Simulation summary

gas-phase reaction [Ag(NEt2)]2 → 2 Ag(NEt2)
functional: a collision-limit estimate on ωB97M(2)//PBE0-D3(BJ)
remark: not checked against measurements
log10 k∞ (s⁻¹), upper bound, 200 °C: -3.5
log10 k∞ (s⁻¹), upper bound, 300 °C: 0.6
log10 k∞ (s⁻¹), upper bound, 400 °C: 3.6

the hcp Ru(0001) / 2 atomic planes of bcc Ta(110) / hcp Ru(0001) junction, listed from the bottom up, matched at 11:9:11 surface cells, strained by up to 0.1%, each crystal's close-packed rows turned from the last one's by 5° then 5°
functional: PBEsol
remark: the same calculation in r2SCAN missed its lab check; an idealized interface
adhesion energy of the Ta/upper Ru interface: 5.58 J/m2

non-crystalline InGaZnO4 formed by cooling at 3 kelvin per picosecond, 24 In atoms, melt-quench model no. 1, without defects
functional: r2SCAN
remark: not checked against measurements; a learned potential made the glass
standard deviation of per-atom In 1s binding-energy shifts in the initial-state approximation: 0.36 eV
most negative In 1s core-level binding-energy shift from the average (initial-state approximation): -0.51 eV
maximum initial-state In 1s binding-energy shift relative to the mean over these atoms: 0.67 eV

V_N near the SiO2/Si3N4 interface, site in the amorphous Si3N4 film, 3.6 Å off interface 2, CN = 3 (Si)
functional: HSE06
remark: one site in one model; not converged with the cell's size; this method missed its lab check
defect level (+1/0) above EV of a-Si3N4: 1.62 eV
thermodynamic transition level (+1/0), energy below the conduction band minimum of amorphous Si3N4: 2.83 eV
defect level (+1/0) above EV of a-SiO2: 3.95 eV
thermodynamic transition level (+1/0), energy below the conduction band minimum of amorphous SiO2: 3.52 eV

gaseous MoO2ClI, name: chloroiododioxomolybdenum
functional: ωB97M-V//ωB97X-D3(BJ)
remark: not checked against measurements
vertical ionization energy: 10.30 eV
AEA: 2.95 eV

Cl-covered RuAl(110) (4.0 Cl/nm² on the terrace), etch step *AlCl2 + *Cl → AlCl3(g) (the Al is an adatom, and takes Cl from the terrace), surface area of 1.00 nm² per cell
functional: r²SCAN+rVV10
remark: not checked against measurements; r2SCAN+rVV10's magnetism here may be an artefact
desorption energy of the volatile product: 2.37 eV
desorption energy of the gaseous product from its lowest adsorbed form found: 2.59 eV

am-In2O3, O atom (bonded to 3 In at 2.05 to 2.09 Å), melt-quench model no. 4, without defects
functional: HSE06 on r²SCAN geometries
remark: such values missed their lab check; a learned potential made the glass
¹⁷O quadrupole coupling constant (C_Q): 4.70 MHz

PtSi(011) slab containing one Si_Pt antisite defect 1.0 Å from its Si-terminated surface, axis convention b < a < c, Si relaxes away from the substitutional site
functional: BEEF-vdW on rescaled rev-vdW-DF2 geometries
remark: the same calculation in rev-vdW-DF2 missed its lab check on pure metals
E_sub (Si replacing Pt, solid Si and Pt as references): 2.20 eV
solute segregation energy (zero at the corresponding site 4.0 Å deep, negative where this site is more stable): -0.50 eV

BaRhGe3 [I4mm], r2SCAN structure
functional: LAK + Boltzmann transport with a constant relaxation time
remark: the same calculation in r2SCAN missed its lab check on Hall coefficients for a constant mean free path; a component's sign depends on the scattering that is assumed
295 K ordinary Hall coeff. (low field, B along a, − for electrons, + for holes): 2.25 ×10⁻¹⁰ m³/C
RH (ordinary, B → 0, B ∥ c, T = 295 K, negative if electron-like): 2.88 ×10⁻¹⁰ m³/C
ordinary ⟨RH⟩ (295 K, B → 0, orientation average): 2.46 ×10⁻¹⁰ m³/C

one N atom replacing one O atom in amorphous In-Ga-Zn oxide (In:Ga:Zn atomic ratio 2:2:1), oxygen site, original nearest neighbors: Ga 1.84 Å, Zn 2.02 Å, In 2.09 Å
functional: r2SCAN
remark: a learned potential made the glass; not checked against measurements, and a related check on crystals missed; the RPA puts such levels lower in energy; one site in one model
(+/−) CTL below the CBM: 0.46 eV

rhodium [Fm-3m, #225], migration of the He interstitial, helium pressure of 1 bar, dilute limit assumed, ignoring compound formation
functional: RPBE + harmonic transition-state theory on rescaled r²SCAN geometries and vibrations
remark: not checked against measurements; rough, as the barrier is comparable to kT
log₁₀ of the permeability Φ (atoms m⁻¹ s⁻¹) at 100 °C: -55.9
log₁₀ of the permeability Φ (atoms m⁻¹ s⁻¹) at 400 °C: -23.8
log₁₀ of the permeability Φ (atoms m⁻¹ s⁻¹) at 800 °C: -8.9

Al2Me6 adsorbed on α-cristobalite SiO2(101) with 4.9 single silanols per nm², coverage 0.61 per nm², intact
functional: r²SCAN+rVV10
remark: partly dissociated, with a bond stretched by over 18%
surface distortion energy: 0.57 eV
molecular deformation energy on adsorption: 1.27 eV
adsorbate-surface interaction energy relative to the deformed fragments: -2.56 eV
adsorption energy contribution from nonlocal vdW correlation: -0.39 eV

Si(111) with one F bonded to every outermost Si atom, etch step (*Si)2SiF2 + HF(g) → (*Si)SiF3 + *SiH (HF breaking the Si-Si back bond; once the site has reacted with 1 F2), surface area of 1.15 nm² per cell
functional: transition-state theory on rev-vdW-DF2//r²SCAN+rVV10
remark: r2SCAN+rVV10 missed its lab check on barriers; an adsorbed atom starts beneath the surface
lg(r/s⁻¹) per free surface site at 25 °C, starting from the gas at a pressure of 1 Torr: -15.0
lg(r/s⁻¹) per free surface site at 250 °C, starting from the gas at a pressure of 1 Torr: -7.5
lg(r/s⁻¹) per free surface site at 600 °C, starting from the gas at a pressure of 1 Torr: -3.4
log10 of the first-order rate constant in s⁻¹ for reaction of the adsorbed reactant at 25 °C: -7.6

non-crystalline In-Zn oxide of metal composition In:Zn = 2:1, Zn atom (bonded to 4 O at 1.94 to 2.00 Å), melt-quench model no. 1, without defects
functional: LAK on r²SCAN geometries
remark: such values missed their lab check; a learned potential made the glass; the sign means little, as η is near 1
⁶⁷Zn NQCC (C_Q): -19.7 MHz

amorphous In-Ga-Zn oxide (In:Ga:Zn = 1:1:4), O atom (neighbours Zn at 1.90 Å (which has 4 O), Zn at 1.91 Å (4 O), Zn at 1.92 Å (4 O); 3.19 Å from the defect) at an O vacancy holding one H (charge +1; as H on metal; the missing O was bonded to 1 Ga and 2 Zn; nearest metals Ga at 1.7 Å, Zn at 1.9 Å, Zn at 2.9 Å, Ga at 3.4 Å and Zn at 3.4 Å)
functional: r2SCAN
remark: such values missed their lab check; a learned potential made the glass
¹⁷O quadrupole coupling constant (C_Q): 4.17 MHz
ηQ: 0.59

Al(CH3)2Cl2(ads) → Al(CH3)Cl2(ads) + CH3(ads) on mixed-terminated (Al/Co) CoAl(110)
functional: optB88-vdW//rev-vdW-DF2
remark: the same calculation in rev-vdW-DF2 missed its lab check; a bond is so stretched that an adsorbate may be little more than its pieces; a pose with a barely broken bond is lower; the barrier may be too low, as DFT didn't follow the whole path; no saddle, as the path falls straight to the products
Ea along the proposed path (from the adsorbed reactant): 0.35 eV

tetragonal (P42/nmc) ZrO2 with Sr on 9.38% of the cation sites and compensating vacancies on 4.69% of the O sites, stress-free, one quasi-random Zr29Sr3O61 cell
functional: r²SCAN+rVV10
remark: the tetragonal cell is distorted, and is tetragonal only on average; nearer to cubic than to tetragonal
mean Bader net atomic charge on strontium: 1.60 e
mean Bader net atomic charge on zirconium: 2.69 e
mean Bader net atomic charge on oxygen: -1.36 e

amorphous MoO3 surface bearing 4.1 OH groups per square nanometer, a model of the native oxide on Mo metal, bis(acetylacetonato)dioxomolybdenum adsorbed, A = 1.46 nm², P = 10 Pa
functional: transition-state theory on rev-vdW-DF2//r²SCAN+rVV10
remark: not checked against measurements; one patch of a glass that a learned potential made
log10 of the equilibrium fractional coverage of the molecular (non-dissociated) precursor state at 250 °C, ignoring its reactions: -0.9

P42/nmc tetragonal ZrO2 containing 3.12% indium and 3.12% niobium on the metal sites, 0 GPa, Zr30InNbO64 quasirandom supercell, single configuration
functional: r²SCAN+rVV10
remark: this method missed its lab check
average clamped static dielectric constant: 52.7
lowest principal clamped static permittivity ε^S: 18.3
middle eigenvalue of the static dielectric tensor at fixed strain: 68.2
largest principal static dielectric constant at fixed strain: 71.5

Ir atom occupying an W site in amorphous W2C, mean across local environments, one per site
functional: RPBE on r²SCAN geometries
remark: not checked against measurements; a learned potential made the glass
E_sub (vs. bulk Ir and bulk W): 0.25 eV

monoclinic zirconia [P2_1/c, #14], Os dopant on a Zr site, N↑ − N↓ equivalent to 1 μB at q = -1 and 0 μB at q = -2
functional: HISS
remark: the host also self-traps holes; such values missed their lab check
vertical emission energy for recombination of a valence band hole with the defect in charge state -2: 4.00 eV

wurtzite gallium nitride, Mn dopant on a Ga site, N↑ − N↓ equivalent to 4 μB at q = 0 and 5 μB at q = -1
functional: HSE06 + one-dimensional multiphonon theory
remark: such values missed their lab check badly, and real capture can be far faster
direct non-radiative multiphonon capture cross-section for electrons at room temperature, defect initially in charge state 0: 9.6e-20 cm²
direct non-radiative multiphonon capture cross-section for electrons at 150 K, defect initially in charge state 0: 8e-20 cm²
direct non-radiative multiphonon capture cross-section for electrons at 450 K, defect initially in charge state 0: 1.6e-19 cm²
nonradiative electron capture coefficient at room temperature, direct multiphonon emission, for a center initially in charge state 0: 2.5e-12 cm³/s
activation energy of the electron capture cross-section near 300 K, charge state 0: 0.02 eV

lone Ru adatom on an Pt-doped Ru(0001) surface (1/4 of top-layer sites substituted)
functional: PBEsol
remark: the same calculation in r2SCAN+rVV10 missed its lab check on metal adatoms; the added element's arrangement is assumed
adsorption energy referenced to the isolated gas-phase atom (negative if bound): -6.233 eV

gas-phase reaction VO(OiPr)3 + HF → VOF(OiPr)2 + iPrOH
functional: PBE0-D3(BJ)
remark: not checked against measurements; the barrier from the reactants' complex may be much higher
ΔH‡ (298 K), one step, relative to separated reactants: 17.5 kJ/mol
S(TS) − ΣS(separated reactants) at 298 K and 1 bar, one step: -133 J/(mol K)

monoclinic hafnium oxide, O vacancy adjacent to a F dopant on an O site, charge 0, spin 1/2, on the O site with 4 Hf at a mean 2.20 Å and the O site with 3 Hf at a mean 2.08 Å, about C1 symmetry, nucleus: O with 4 Hf at 2.11 to 2.25 Å, 3.92 Å from the atom with the most spin
functional: r²SCAN on HSE06 geometries
quadrupolar coupling constant χ of oxygen-17: -1.38 MHz
Voronoi spin population of the atom: 0.048 electrons

ML MoS2 atop polar ML α-In2Se3, √7×√7 on 2×2 cells, rotated by 19°, the polar layer strained to fit, the polar layer's dipole towards MoS2, which lies on its fourfold side
functional: HSE06 on r²SCAN+rVV10 geometries
remark: not checked against measurements
CBO (MoS2 CBM minus polar-layer CBM): 0.183 eV
conduction-band minimum (CBM) energy of MoS2, with the vacuum level below the polar layer set to zero: -5.517 eV

thermal ALD of RhAl on Al/Rh-terminated RhAl(110) from Rh(CH2CHCH2)(CO)2, then AlH(CH3)2, doses: 10 Pa for 2 s then 100 Pa for 10 s, with 5 s purges
functional: a mean-field microkinetic model on r²SCAN+rVV10//rev-vdW-DF2 (worse than guessing on published processes)
remark: this model missed its lab check; the model has no sink for the precursor's carbon, so any that stays limits growth; the cycles deposit an excess of the co-reactant's metal, off the film's composition, with solid C favoured; the co-reactant alone keeps depositing its own metal
net Al gain per ALD cycle at a substrate temperature of 400 °C: 320 atoms/nm²
net Rh gain per ALD cycle at a substrate temperature of 400 °C: 0.37 atoms/nm²

wurtzite Al0.75Sc0.25N carrying Zn on the cation sublattice at 4.17% site occupancy and O on the anion sublattice at 4.17% site occupancy, 0 GPa, Al34Sc12Zn2N46O2 quasirandom supercell, single configuration, one polar domain
functional: LDA
remark: not checked against measurements
stiffness tensor element c11: 316 GPa
stiffness tensor element c12: 151 GPa
stiffness tensor element c13: 134 GPa
stiffness tensor element c33: 230 GPa
stiffness tensor element c44: 98 GPa

β-Si3N4(0001) with surface densities of 6.0 nm⁻² for OH and 6.0 nm⁻² for NH, band of the O-H stretch of hydrogen-bonded OH bonded to Si (9 modes per cell), in-plane cell area of 1.5 nm²
functional: r²SCAN+rVV10
remark: such values missed their lab check in r2SCAN+rVV10
minimum harmonic wavenumber among the band's modes: 3600 cm^-1
harmonic wave number of the uppermost mode in the band: 3617 cm^-1
harmonic infrared absorption frequency for surface-normal polarisation: 3600 cm^-1
harmonic wavenumber ν̃ probed by an in-plane electric field: 3610 cm^-1

SiCl4(ads) on clean Mo(110), molecularly adsorbed at 0.89 per nm²
functional: rev-vdW-DF2
remark: at best metastable, as a reacted form is lower in r2SCAN+rVV10
shortest adsorbate–surface Cl–Mo distance: 2.71 Å

amorphous indium gallium zinc oxide with an atomic ratio of In:Ga:Zn = 3:1:1, Ga atom (bonded to 4 O; 3.83 Å from the defect) at an O vacancy (charge 0; the missing O was bonded to 2 In and 2 Zn; nearest metals In at 1.7 Å, Zn at 2.1 Å, In at 2.2 Å, Zn at 2.6 Å and Ga at 3.2 Å)
functional: r2SCAN
remark: not checked against measurements; a learned potential made the glass; with the core hole its sign may differ
initial-state ΔBE(Ga 1s) vs. the Ga mean in the defect-free film: 0.19 eV
initial-state contribution to the Ga 1s binding energy shift, referenced to the same atom with no defect present: 0.09 eV

HfN [Fm-3m], dissolved Ru, rich limits set by the pure elements or spontaneous vacancies, ignoring other compounds
functional: RPBE on r²SCAN geometries
remark: not checked against measurements; this route is in doubt
Hf-rich equilibrium activation enthalpy of interstitial diffusion, with its most stable site as the zero of energy: 5.56 eV
N-rich equilibrium activation enthalpy of interstitial diffusion, with its most stable site as the zero of energy: 6.32 eV